DFT results

We ran r2SCAN molecular dynamics on the recoil ejection of Zn from the surface of bare wurtzite ZnO(10$\bar{1}$0) (kick along the outward normal to the Zn atom, which has 4 Zn-O bonds to the surface and lies 0.84 Å below the highest atom, 1.34 nm² cell at 0 K) (remark: not checked against measurements) and found that its outward kinetic energy left to the Zn once it has escaped (estimated after a recoil of 14.72 eV) is 1.54 eV.